DFT results

## MgZn2P2 (P-3m1), (20-21) surface
r²SCAN results
surface energy σ: 0.7 J m⁻²

## gadolinium copper antimonide GdCuSb2 (P4/nmm), (111) face
r²SCAN results
surface energy σ: 0.8 J m⁻²

## V-Al compound V4Al5 (Fmmm), (001) face
r²SCAN results
surface energy σ: 1.3 J m⁻²

## In5SnSb3Te (C222_1), (041) face
r²SCAN+rVV10 results
surface energy σ: 0.6 J m⁻²

## strontium platinum oxide Sr4PtO6 (R-3c), (12-32) face
r²SCAN results
surface energy σ: 1.2 J m⁻²

## half-Heusler LuPtSb (F-43m), (100) surface
r²SCAN+rVV10 results
surface energy σ: 1.5 J m⁻²

## Cu8GaAl7O16 (R-3m), (11-20) surface
r²SCAN results
surface energy σ: 1.4 J m⁻²

## Ag2MgSiSe3S (Pc), (10-1) face
r²SCAN results
surface energy σ: 0.4 J m⁻²

## ZrSi2O6 (C2/c), (111) surface
r²SCAN results
surface energy σ: 1.2 J m⁻²

## AgMnF4 (P21/c), (11-1) surface
r²SCAN+U results
surface energy σ: 0.4 J m⁻²

## magnesium indium tungsten fluoride Mg8In7WF40 (C2), (100) face
r²SCAN results
remark: perhaps lowered by a distortion
surface energy σ: 0.7 J m⁻²

## La27Pt17Ge (P1), (101) surface
r²SCAN results
surface energy σ: 0.8 J m⁻²

## monoclinic Ni3Se4, (001) face, ISPIN = 1
RPBE results
surface energy σ: 0.1 J m⁻²

## yttrium zirconium antimonide Y3Zr2Sb3 (P6_3/mcm), (10-10) face
r²SCAN+rVV10 results
surface energy σ: 1.3 J m⁻²

## Au12ZnIn3 (Pmm2), (041) surface
r²SCAN results
surface energy σ: 0.7 J m⁻²

## Mg18Zn17SnSe18S18 (P3m1), (10-10) face
r²SCAN results
surface energy σ: 0.4 J m⁻²

## Ti16C5N3 (Cm), (201) surface
r²SCAN results
surface energy σ: 2.2 J m⁻²

## Li2MgSiSe4 (Pmn2_1), (230) face
r²SCAN results
surface energy σ: 0.3 J m⁻²

## Ba4Sn11RuO16 (P1), (001) surface
r²SCAN results
surface energy σ: 0.4 J m⁻²

## Hf4C3O (Cmmm), (201) face
r²SCAN results
surface energy σ: 1.8 J m⁻²

## marcasite FeS2, (210) face, ISPIN = 1
r²SCAN results
surface energy σ: 1.5 J m⁻²

## ScMnPt2 (I4/mmm), (301) surface
r²SCAN results
surface energy σ: 1.6 J m⁻²

## Ag2MgSiTe4 (I-42m), (001) surface
r²SCAN+rVV10 results
remark: may be polar
surface energy σ: 0.9 J m⁻²

## Mg16Ti7SiO32 (C2), (001) face
r²SCAN results
remark: may be polar
surface energy σ: 1.9 J m⁻²